{"formula": "CsTaTe2", "sg": "P21/m, no. 11", "xc": "r2SCAN", "calculated band gap [eV]": 0.00}
{"formula": "NaCaAl4", "sg": "R-3m, no. 166", "xc": "r2SCAN", "calculated band gap [eV]": 0.00}
{"formula": "MgBe2N2", "sg": "P-3m1, no. 164", "xc": "HSE06", "calculated band gap [eV]": 5.40}
{"formula": "Lu2TaO5(OH)", "sg": "Pc, no. 7", "xc": "HSE06", "calculated band gap [eV]": 5.73}
{"formula": "K2AgCuO4", "sg": "Cmmm, no. 65", "xc": "HSE06", "calculated band gap [eV]": 2.34}
{"formula": "Ba2Zn2TiN4", "sg": "P42/mcm, no. 132", "xc": "r2SCAN+rVV10", "calculated band gap [eV]": 1.56}
{"formula": "Cd2P2Se6", "sg": "R-3, no. 148", "case": "start: r²SCAN", "xc": "GW (G0W0@r2SCAN)", "calculated band gap [eV]": 2.39, "experiment": "band gap = 2.28 eV (rhombohedral)"}
{"formula": "Y13Co4Ni2", "sg": "Immm, no. 71", "xc": "r2SCAN", "calculated band gap [eV]": 0.00}
{"formula": "PbC2O4", "sg": "P42/mnm, no. 136", "xc": "HSE06", "calculated band gap [eV]": 3.66}
{"formula": "anatase TiO2", "xc": "r2SCAN+U", "calculated band gap [eV]": 2.71, "experiment": "band gap = 3.2 eV (anatase, bulk value)"}
{"formula": "EuMo2Si2B4", "sg": "Immm, no. 71", "xc": "PBE", "calculated band gap [eV]": 0.00}
{"formula": "chalcopyrite LiInTe2", "sg": "I-42d", "xc": "HSE06", "calculated band gap [eV]": 2.31, "experiment": "band gap = 1.46 eV (chalcopyrite)"}
{"formula": "Ru2B", "sg": "P63/mmc", "xc": "r2SCAN", "calculated band gap [eV]": 0.00}
{"formula": "KCrF3", "sg": "I4/mcm, no. 140", "xc": "HSE06", "calculated band gap [eV]": 3.51}
{"formula": "Sr2OI2", "sg": "Ibam, no. 72", "xc": "G0W0 with spin-orbit coupling", "calculated band gap [eV]": 5.14}
{"formula": "β-HfNBr", "sg": "R-3m", "xc": "DD-r2SCANH with spin-orbit coupling", "calculated band gap [eV]": 3.29}